According to r2SCAN, the (310) surface of MgAlSiAs3 [C2221] has a surface energy σ of 0.75 J m⁻².
At the Boltzmann transport in two models of scattering (r2SCAN's bands fitted to HSE06's, with spin-orbit coupling) level, cadmium diarsenide [I4$_{1}$22, #98] (temperature: 900, bands: hse06, doping: 19) shows a two-signed thermoelectric power at T = 900 K of -227 μV K⁻¹.
At the r2SCAN level, TiTa$_{5}$W$_{5}$B$_{2}$ (111) [Amm2, #38] shows a surface energy σ of 3.11 J m⁻².
At the a calculation of effective masses (r2SCAN on HSE06's structure, without spin-orbit coupling) level, Sr2H2O [P-3m1] shows an abs(E$_{c}$↑ − E$_{c}$↓) of 0.00 eV, a splitting between the lowest and next conduction bands at the conduction band minimum of 3.19 eV, a smallest energy separation to the next band among states near the valence band maximum of 1.41 eV, a lowest hole effective mass in any crystal direction of 0.68 m₀, a largest principal effective mass of holes of 0.80 m₀ and an energy separation between the VBM and the opposite-spin valence band edge of 0.00 eV.
According to r2SCAN, Ru4ZnSi3 [R-3m] (spin-orbit: if heavy) has a r2SCAN resistivity of a square wire of width 8 nm at 300 K, including any spin-orbit correction of 22.8 μΩ·cm.
According to PBEsol, Fe$_{3}$Be$_{2}$Si$_{3}$ [P4/mmm, #123] has a computed bandgap of 0.00 eV.
At the r2SCAN level, NiGe2 [Fm-3m] shows a bulk modulus B of 122 GPa.
At the HSE06 level, PdSi$_{4}$O$_{9}$N$_{2}$ [P$\bar{1}$, #2] shows a computed minimum direct band gap of 3.72 eV.
At the Boltzmann equation in the hybrid HSE06 level, ZnCoRhO$_{4}$ [P4$_{1}$22, #91] (temperature: 300) shows a mean phonon thermal conductivity at 300 K from Boltzmann transport with the HSE06 hybrid functional of 49.40 W m-1 K-1, a HSE06 lattice thermal conductivity along the least conductive direction at 300 K of 49.0 W m-1 K-1, a lattice thermal conductivity anisotropy ratio κ$_{max}$/κ$_{min}$ at 300 K (BTE, HSE06) of 1.03, an average phonon broadening relative to mode frequency at 300 K from the BTE with the HSE06 hybrid functional of 0.34 % and a ratio of coherences' conductivity κ$_{C}$ to total lattice thermal conductivity at 300 K (Boltzmann equation, HSE06) of 0.67 %.
According to r2SCAN+rVV10, chalcopyrite cadmium tin arsenide has a bulk modulus B of 58 GPa.
At the Boltzmann equation in PET-MAD, on a structure that the potential relaxed and DFT didn't level, In7As5S3 [R3m] (temperature: 300, grain: 50) shows an average lattice thermal conductivity at 300 K for a grain size of 50 nm (BTE, machine-learning potential) of 2.47 W m-1 K-1.
According to r2SCAN, Ag$_{3}$In$_{8}$Ga [P422, #89] has an E$_{form}$ of -0.02 eV per atom.